[DFT (r2SCAN)] Ho6WO12 in No. 148 (remark: 4f levels left out): pressure coefficient of the band gap dE_g/dP = -13.4 meV/GPa, theoretical dE_g/d ln V = 2.20 eV, theoretical direct-gap volume deformation potential a_V = 2.21 eV, bulk modulus = 164 GPa
[DFT (r2SCAN)] Sn2Nb2O7 in Fd-3m: pressure coefficient of the band gap dE_g/dP = -18.4 meV/GPa, theoretical dE_g/d ln V = 2.80 eV, theoretical direct-gap volume deformation potential a_V = 2.52 eV, bulk modulus = 153 GPa
[DFT (r2SCAN)] Cu2ZrTeSe2 in No. 12: pressure coefficient of the band gap dE_g/dP = -61.5 meV/GPa, theoretical dE_g/d ln V = 2.37 eV, theoretical direct-gap volume deformation potential a_V = 1.55 eV, bulk modulus = 38.5 GPa
[DFT (r2SCAN)] CaH4P2O8 (monobasic calcium phosphate) in No. 2: pressure coefficient of the band gap dE_g/dP = 106 meV/GPa, theoretical dE_g/d ln V = -4.82 eV, theoretical direct-gap volume deformation potential a_V = -3.29 eV, bulk modulus = 45.5 GPa
[DFT (r2SCAN)] SrHCl3 in No. 14: pressure coefficient of the band gap dE_g/dP = 88.8 meV/GPa, theoretical dE_g/d ln V = -2.39 eV, bulk modulus = 26.9 GPa
[DFT (r2SCAN)] KSmF4 in No. 62 (remark: 4f levels left out): pressure coefficient of the band gap dE_g/dP = 104 meV/GPa, theoretical dE_g/d ln V = -7.04 eV, theoretical direct-gap volume deformation potential a_V = -6.67 eV, bulk modulus = 67.8 GPa
[DFT (r2SCAN)] Ca4RuO6 in No. 167: pressure coefficient of the band gap dE_g/dP = -12.0 meV/GPa, theoretical dE_g/d ln V = 1.41 eV, theoretical direct-gap volume deformation potential a_V = 1.33 eV, log-log slope of magnetic moment versus volume = 0.14, bulk modulus = 117 GPa
[r2SCAN+rVV10] C20H22CdN8O6 in P-1: pressure coefficient of the band gap dE_g/dP = 34.1 meV/GPa, theoretical dE_g/d ln V = -0.44 eV, theoretical direct-gap volume deformation potential a_V = 0.27 eV, bulk modulus = 12.9 GPa
[DFT (r2SCAN)] Sr2AgMoO6 in No. 14: pressure coefficient of the band gap dE_g/dP = -5.3 meV/GPa, theoretical dE_g/d ln V = 0.62 eV, theoretical direct-gap volume deformation potential a_V = 0.07 eV, log-log slope of magnetic moment versus volume = 0.28, bulk modulus = 118 GPa
[r2SCAN+U] Sr2VMoO6 in No. 42: pressure coefficient of the band gap dE_g/dP = -15.1 meV/GPa, theoretical dE_g/d ln V = 2.66 eV, theoretical direct-gap volume deformation potential a_V = 2.42 eV, log-log slope of magnetic moment versus volume = 0.61, bulk modulus = 176 GPa
[r2SCAN+rVV10] K2PtS15 in No. 9: pressure coefficient of the band gap dE_g/dP = -82.1 meV/GPa, theoretical dE_g/d ln V = 1.22 eV, theoretical direct-gap volume deformation potential a_V = 1.11 eV, bulk modulus = 14.9 GPa
[r2SCAN+rVV10] BaSnF4 in P4/nmm: pressure coefficient of the band gap dE_g/dP = -130 meV/GPa, theoretical dE_g/d ln V = 4.32 eV, theoretical direct-gap volume deformation potential a_V = 2.29 eV, bulk modulus = 33.1 GPa
[DFT (r2SCAN)] BiSc2RuO8 in No. 65: pressure coefficient of the band gap dE_g/dP = 0.2 meV/GPa, theoretical dE_g/d ln V = -0.03 eV, theoretical direct-gap volume deformation potential a_V = -0.07 eV, log-log slope of magnetic moment versus volume = 0.79, bulk modulus = 175 GPa
[r2SCAN+rVV10] NbTeI3 in No. 13: pressure coefficient of the band gap dE_g/dP = -63.1 meV/GPa, theoretical dE_g/d ln V = 1.00 eV, theoretical direct-gap volume deformation potential a_V = 0.94 eV, bulk modulus = 15.8 GPa
[DFT (r2SCAN)] La3SbO7 in No. 63: pressure coefficient of the band gap dE_g/dP = 31.9 meV/GPa, theoretical dE_g/d ln V = -3.96 eV, bulk modulus = 124 GPa
[DFT (r2SCAN)] CuAu-ordered copper aluminium disulphide: pressure coefficient of the band gap dE_g/dP = 62.4 meV/GPa, theoretical dE_g/d ln V = -5.59 eV, theoretical direct-gap volume deformation potential a_V = -5.59 eV, bulk modulus = 89.6 GPa [observed: CuAlS2 (chalcopyrite, I-42d): bulk modulus = 94 GPa]
[r2SCAN+rVV10] Pd2SnO6 in No. 12: pressure coefficient of the band gap dE_g/dP = -2.7 meV/GPa, theoretical dE_g/d ln V = 0.15 eV, theoretical direct-gap volume deformation potential a_V = 0.10 eV, bulk modulus = 53.7 GPa
[DFT (r2SCAN)] CuGaZrS3 in No. 63: pressure coefficient of the band gap dE_g/dP = -150 meV/GPa, theoretical dE_g/d ln V = 5.94 eV, theoretical direct-gap volume deformation potential a_V = 5.15 eV, bulk modulus = 39.6 GPa
[DFT (r2SCAN)] PdSnF6 in P-31c: pressure coefficient of the band gap dE_g/dP = 21.3 meV/GPa, theoretical dE_g/d ln V = -0.87 eV, theoretical direct-gap volume deformation potential a_V = -1.15 eV, log-log slope of magnetic moment versus volume = -0.07, bulk modulus = 40.7 GPa
[DFT (r2SCAN)] Pb3Zr2TiO9 in P3m1: pressure coefficient of the band gap dE_g/dP = -5.7 meV/GPa, theoretical dE_g/d ln V = 0.74 eV, theoretical direct-gap volume deformation potential a_V = 0.40 eV, bulk modulus = 128 GPa
[DFT (r2SCAN)] SrGa2S4 in I422: pressure coefficient of the band gap dE_g/dP = -6.8 meV/GPa, theoretical dE_g/d ln V = 0.25 eV, theoretical direct-gap volume deformation potential a_V = -0.20 eV, bulk modulus = 37.4 GPa
[DFT (r2SCAN)] Ag6Ge2O7 in No. 4: pressure coefficient of the band gap dE_g/dP = 5.1 meV/GPa, theoretical dE_g/d ln V = -0.34 eV, theoretical direct-gap volume deformation potential a_V = 0.87 eV, bulk modulus = 66.7 GPa
[DFT (r2SCAN)] double perovskite Sr2LuRuO6: pressure coefficient of the band gap dE_g/dP = -5.7 meV/GPa, theoretical dE_g/d ln V = 0.89 eV, theoretical direct-gap volume deformation potential a_V = 1.03 eV, log-log slope of magnetic moment versus volume = 0.13, bulk modulus = 156 GPa
[DFT (r2SCAN)] RbAcTa2O7 in No. 123: pressure coefficient of the band gap dE_g/dP = 8.1 meV/GPa, theoretical dE_g/d ln V = -0.66 eV, bulk modulus = 81.9 GPa
[DFT (r2SCAN)] Mg3WO6 in No. 14: pressure coefficient of the band gap dE_g/dP = 11.5 meV/GPa, theoretical dE_g/d ln V = -1.76 eV, theoretical direct-gap volume deformation potential a_V = -1.08 eV, bulk modulus = 153 GPa
[DFT (r2SCAN)] NaBeSb in No. 194: pressure coefficient of the band gap dE_g/dP = 1.7 meV/GPa, theoretical dE_g/d ln V = -0.05 eV, theoretical direct-gap volume deformation potential a_V = -0.10 eV, bulk modulus = 30.5 GPa
[r2SCAN+rVV10] C12H12ErNaO12 in No. 20 (remark: 4f levels left out): pressure coefficient of the band gap dE_g/dP = -103 meV/GPa, theoretical dE_g/d ln V = 3.93 eV, theoretical direct-gap volume deformation potential a_V = 3.93 eV, bulk modulus = 38.3 GPa
[DFT (r2SCAN)] BaSr3Sn2 in Pmc21: pressure coefficient of the band gap dE_g/dP = -33.4 meV/GPa, theoretical dE_g/d ln V = 0.87 eV, theoretical direct-gap volume deformation potential a_V = 0.87 eV, bulk modulus = 26.0 GPa
[r2SCAN+U] FeSO4 in Pnma: pressure coefficient of the band gap dE_g/dP = -13.8 meV/GPa, theoretical dE_g/d ln V = 1.01 eV, theoretical direct-gap volume deformation potential a_V = 1.01 eV, log-log slope of magnetic moment versus volume = 0.05, bulk modulus = 73.1 GPa
[DFT (r2SCAN)] AgHf2TeO8 in Cmmm: pressure coefficient of the band gap dE_g/dP = 15.3 meV/GPa, theoretical dE_g/d ln V = -3.05 eV, theoretical direct-gap volume deformation potential a_V = -2.86 eV, log-log slope of magnetic moment versus volume = -0.02, bulk modulus = 199 GPa
[r2SCAN+rVV10] C11H6AgNO4 in No. 2: pressure coefficient of the band gap dE_g/dP = -90.5 meV/GPa, theoretical dE_g/d ln V = 1.61 eV, theoretical direct-gap volume deformation potential a_V = 0.74 eV, bulk modulus = 17.7 GPa
[r2SCAN+rVV10] Rb2CuTaS4 in No. 70: pressure coefficient of the band gap dE_g/dP = 4.6 meV/GPa, theoretical dE_g/d ln V = -0.10 eV, theoretical direct-gap volume deformation potential a_V = -0.30 eV, bulk modulus = 21.0 GPa